Simulation summary

The neutral v_Se defect in Al4ZnAs4Se (R3m) was studied in DFT-r2SCAN, where its total magnetic moment change ΔM upon vacancy formation equals 0.00 μ_B.
PtNi8Ca3 (R-3m) was studied in DFT-r2SCAN, where its crystallographic density Dx equals 7.42 g/cm3, its formation energy ΔEcp relative to the most competing phases equals -6 meV/atom, its E_coh equals 4.35 eV/atom and its D(EF) equals 0.64 per eV per atom.
GaSr2Br (Cmcm) was studied in r2SCAN+rVV10, where its crystallographic density Dx equals 4.27 g/cm3, its formation energy ΔEcp relative to the most competing phases equals 76 meV/atom, its E_coh equals 3.20 eV/atom and its D(EF) equals 0.46 per eV per atom.
Within r2SCAN+rVV10, HgBe2Se3 (Fdd2) is found to have a magnetization M of 0.00 μ_B/atom.